DFT results

TaSiC2 (R3m, #160), B_Si center, 1 out of 7 / GGA-PBE (remark: doubtful) / density of states within about 0.4 eV of the Fermi energy 0.342 states/eV per atom